| Formula | Space group | System | Functional | Remark | Result |
|---|---|---|---|---|---|
| CdSSe3Sn3 | R3m, #160 | with the lattice vectors of Pb3CdSSe3 | r²SCAN | - | average nearest-neighbour interatomic distance 2.826 angstrom; mean distance d_avg of the 6 nearest atoms from the Sn site 3.052 angstrom |
| Hf2N2Nb | R3m, #160 | - | r²SCAN | - | cell volume per atom 13.4 A^3/atom |
| CaNaP | P-62m, #189 | - | LDA | - | C13 26.17 GPa; C33 108.2 GPa; C44 37.88 GPa; Poisson's ratio (Voigt–Reuss–Hill average) 0.210; longitudinal wave velocity of the polycrystalline aggregate 6.338 km s⁻¹; v_t (polycrystal) 3.838 km s⁻¹ |
| AsBaMn2P | I4mm, #107 | - | r²SCAN | doubtful; without LO-TO splitting | top zone-centre optical mode 350 cm^-1 |
| InIr3 | Pm-3m, #221 | - | LDA | - | density of states within about 0.2 eV of the Fermi energy 1.039 states/eV per atom; Hill-averaged shear modulus G_H 102.2 GPa; aggregate Young's modulus Y (VRH) 274.7 GPa; C11 369.6 GPa; C12 254.9 GPa; C44 150.5 GPa |
| Ge3S2Se | Immm, #71 | - | r²SCAN | - | lowest zone-centre optic mode frequency (negative when imaginary) -141.6 cm^-1 |
| Mg2Te3Zn | Cmc21, #36 | - | r2SCANh | - | calculated band-gap energy 3.30 eV |
| InAl3N2As2 | P3m1 | - | HSE06 | - | C33 214.5 GPa; C44 42.13 GPa; Poisson's ratio (Voigt–Reuss–Hill average) 0.313; empirically predicted hardness H_V 6.737 GPa; longitudinal wave velocity of the polycrystalline aggregate 6.074 km s⁻¹; v_t (polycrystal) 3.170 km s⁻¹ |
| N2OSr3Zn | P4/mmm, #123 | - | GGA-PBEsol | doubtful | ⟨ε_∞⟩ 5.752; mean phonon thermal conductivity κ_ph at a temperature of 300 K 5.124 W/(m·K); phonon thermal conductivity perpendicular to the c-axis at 300 K 5.157 W/(m·K); c-axis κ_lat at 300 K 5.057 W/(m·K); average lattice thermal conductivity of the isotopically pure crystal at 300 K 5.202 W/(m·K); zero-frequency electronic refractive index (directional average) 2.398 |
| Al4GaPdSc | P4/mmm, #123 | - | revTPSS | - | calculated band-gap energy 0.00 eV |
| Pb2SeTe | Pmm2, #25 | +1.6% strain applied along the [010] axis | HSE06 | - | lowest zone-centre optic mode frequency (negative when imaginary) -56.23 cm^-1 |
| Sn3S3Se2Te | P3m1 | - | HSE06+D3(BJ) | doubtful: it includes the strain energy of another functional's geometry | formation energy from the elements -0.08 eV per atom |